formula  case  theory  remark  result
a-InGaZnO4 cooled at a rate of 3 × 10¹² K/s  In atom (neighbours O at 2.16, 2.23, 2.26, 2.27 and 2.29 Å; H at 1.80 Å; nearest metal Ga at 3.17 Å; 1.8 Å from the defect) at an O vacancy holding one H (charge -1; as H on metal; the missing O was bonded to 3 In; nearest metals In at 1.6 Å, In at 2.1 Å, In at 2.2 Å, Ga at 2.9 Å and Ga at 3.5 Å)  r2SCAN ΔSCF  not checked against measurements; a learned potential made the glass; metals trap two of the electrons, and in HSE06 such forms are almost never as stable as charge +1; without the cell's charged background, about 0.2 eV higher per unit of positive charge  indium 3d core-level binding energy minus its mean value in the film without defects 0.01 eV
MoCl2* + H* -> MoCl* + HCl* step on the Si-terminated tetragonal MoSi2(112) slab  -  optB88-vdW//rev-vdW-DF2  this method puts whole depositions too far uphill  ΔE_rxn (species adsorbed separately) 1.56 eV
anatase (titanium dioxide)  Nb dopant on a Ti site  hybrid DFT (HSE06)  a further charge may be stable; this method missed its lab check  most positive stable charge state 1 e; lowest thermodynamically stable charge state 0.00 e
a free-standing (111) film of 5 cation layers cut from polar orthorhombic (Pca21) HfO2  polar axis c, with 2 × (F⁻ added on the positive face and O replaced by F on the negative face) per 45 Å² cell  r2SCAN+rVV10  not checked against measurements  polar displacement at the film center normalized to the bulk value (along the bulk polar direction) 198 %; magnitude of the in-plane relative cation–anion displacement in the middle of the slab 0.465 Å; polar displacement of cations relative to anions at the film center, toward the positive surface 0.326 Å